1. thermal ALD of NiAl on Al/Ni-terminated NiAl(110) from Ni(dmap)2, then AlH3(N(CH3)3), doses: 10 Pa for 2 s then 100 Pa for 10 s, with 5 s purges, dmap: 1-dimethylamino-2-propoxide: a mean-field microkinetic model on optB88-vdW//rev-vdW-DF2 (worse than guessing on published processes) (remark: this model missed its lab check; growth from the precursor alone may be false; the model has no sink for the precursor's carbon, so any that stays limits growth; the cycles deposit an excess of the co-reactant's metal, off the film's composition, with solid AlN favoured; the co-reactant alone keeps depositing its own metal) net areal density of Al atoms added per cycle at 100 °C 1e+06 atoms/nm², net areal density of Ni atoms added per cycle at 100 °C 3.6 atoms/nm²
2. thermal ALD of Ni2Al3 on Al-terminated Ni2Al3(10-11) from Ni(EtCp)2, then AlCl3, then H2, doses: 10 Pa for 2 s then 100 Pa for 10 s then 100 Pa for 10 s, with 5 s purges: a mean-field microkinetic model on rev-vdW-DF2 (worse than guessing on published processes) (remark: this model missed its lab check; the model has no sink for the precursor's carbon, so any that stays limits growth; no growth of Ni2Al3, with solid C favoured; that may be false, as this functional puts deposition too far uphill; not yet steady) net areal density of Al atoms added per cycle at 400 °C -0.032 atoms/nm², net areal density of Ni atoms added per cycle at 400 °C -0.020 atoms/nm²
3. thermal ALD of CuAl2 on Al/Cu-terminated θ-CuAl2(101) from Cu(acac)2, then Al(N(CH3)2)3, then H2, doses: 10 Pa for 2 s then 100 Pa for 10 s then 100 Pa for 10 s, with 5 s purges, acac: acetylacetonate: a mean-field microkinetic model on rev-vdW-DF2 (worse than guessing on published processes) (remark: this model missed its lab check; growth from the precursor alone may be false; the precursor already loosens a ligand as it lands; the model has no sink for the precursor's carbon, so any that stays limits growth; saturation is unsure, as dense layers rebuild the surface; no growth of CuAl2, with solid Al2O3 favoured; that may be false, as this functional puts deposition too far uphill; the co-reactant alone keeps depositing its own metal) net areal density of Al atoms added per cycle at 400 °C 0.00 atoms/nm², net areal density of Cu atoms added per cycle at 400 °C 0.00 atoms/nm²
4. thermal ALD of ZrAl3 on the Al-terminated (110) surface of D023-structured ZrAl3, ZrI4 then Al(CH3)3, doses: 10 Pa for 2 s then 100 Pa for 10 s, with 5 s purges: a mean-field microkinetic model on rev-vdW-DF2 (worse than guessing on published processes) (remark: this model missed its lab check; saturation is unsure, as dense layers rebuild the surface; no growth of ZrAl3, with solid ZrC favoured; that may be false, as this functional puts deposition too far uphill; not yet steady) net areal density of Al atoms added per cycle at 100 °C 0.00 atoms/nm², net areal density of Zr atoms added per cycle at 100 °C 0.012 atoms/nm²
5. thermal ALD of CuAl on Al/Cu-terminated η2-CuAl(001) (axes b < c < a) from Cu(hfac)2, then Al(CH3)2Cl, then H2, doses: 10 Pa for 2 s then 100 Pa for 10 s then 100 Pa for 10 s, with 5 s purges, hfac: hexafluoroacetylacetonate: a mean-field microkinetic model on r2SCAN+rVV10//rev-vdW-DF2 (worse than guessing on published processes) (remark: this model missed its lab check; the precursor already loosens a ligand as it lands; the model has no sink for the precursor's carbon, so any that stays limits growth; saturation is unsure, as dense layers rebuild the surface; no growth of CuAl, with solid Al2O3 favoured; that may be false, as this functional puts deposition too far uphill) net areal density of Al atoms added per cycle at 100 °C 0.00 atoms/nm², net areal density of Cu atoms added per cycle at 100 °C 0.00 atoms/nm²